Computed values

Q: What does HSE06 give for the (100) V$_{8}$Mo surface (space group I4/mmm) (film thickness 13.4 Å)?
A: The average DOS within approximately ±0.2 eV of the Fermi level is 0.821 states/eV per atom.

Task: estimate the r²SCAN+rVV10 result for the (110) SrCa$_{2}$Al surface (space group P4mm) (film thickness 8.2 Å).
Answer: average DOS within approximately ±0.2 eV of the Fermi level 0.880 states/eV per atom

Task: estimate the r2SCAN result for the (10$\bar{1}$0) LaCoZn surface (space group P$\bar{6}$2m) (film thickness 12.1 Å).
Answer: average DOS within approximately ±0.2 eV of the Fermi level 0.562 states/eV per atom

Q: What does N12 give for SnGe$_{2}$ (space group I4$_{1}$/amd)?
A: The average DOS within approximately ±0.2 eV of the Fermi level is 0.077 states/eV per atom.

Q: What does r²SCAN+SOC give for the (100) surface of Pt2ZnGa2 (space group P4/mbm) (6.9 Å film)?
A: The average DOS within approximately ±0.2 eV of the Fermi level is 0.311 states/eV per atom.

Q: What does WC give for the (001) Mg$_{2}$Au$_{9}$ surface (space group C2/m) (film thickness 6.2 Å)?
A: The average DOS within approximately ±0.2 eV of the Fermi level is 0.311 states/eV per atom.

Q: What does PBEsol give for the (110) WPd$_{8}$ surface (space group I4/mmm) (film thickness 11.6 Å)?
A: The average DOS within approximately ±0.2 eV of the Fermi level is 0.821 states/eV per atom.

Q: What does PBEsol give for Ag$_{2}$TeS (space group Cmc2$_{1}$)?
A: The average DOS within approximately ±0.2 eV of the Fermi level is 0.153 states/eV per atom, the Voigt–Reuss–Hill shear modulus is 12.55 GPa, the VRH-averaged elastic modulus E is 35.07 GPa, the Poisson's ratio from the Hill-averaged bulk and shear moduli is 0.397, the polycrystalline longitudinal sound velocity is 3.331 km s⁻¹ and the v$_{t}$ (polycrystal) is 1.379 km s⁻¹.

Task: estimate the optB88-vdW result for Pd5Au (space group C2/m).
Answer: average DOS within approximately ±0.2 eV of the Fermi level 1.816 states/eV per atom

Task: estimate the r2SCAN result for the (10$\bar{1}$0) YPdZn surface (space group P$\bar{6}$2m) (film thickness 6.2 Å) (remark: doubtful).
Answer: average DOS within approximately ±0.2 eV of the Fermi level 0.622 states/eV per atom

Task: estimate the WC result for InGa4Al (space group C2/m) (remark: doubtful).
Answer: average DOS within approximately ±0.2 eV of the Fermi level 0.392 states/eV per atom

Task: estimate the PBEsol result for the (11-20) surface of Ir3Ni (space group P-6m2) (6.7 Å film).
Answer: average DOS within approximately ±0.2 eV of the Fermi level 1.581 states/eV per atom

Q: What does MVS give for the (110) surface of Zr2AuZn (space group P4/mmm) (6.6 Å film)?
A: The average DOS within approximately ±0.2 eV of the Fermi level is 1.069 states/eV per atom.

Q: What does r2SCAN give for the (110) CoPdNi$_{2}$ surface (space group P4/mmm) (film thickness 5.4 Å)?
A: The average DOS within approximately ±0.2 eV of the Fermi level is 1.049 states/eV per atom, the degree of spin polarisation around E$_{F}$ is -74.88 % and the highest spin moment of any atom is 2.163 μB.

Task: estimate the PBEsol result for the (11-20) surface of LaNiCuGa (space group R3m) (6.3 Å film).
Answer: average DOS within approximately ±0.2 eV of the Fermi level 0.835 states/eV per atom

Task: estimate the PBEsol result for YAsO (space group Imm2).
Answer: average DOS within approximately ±0.2 eV of the Fermi level 0.191 states/eV per atom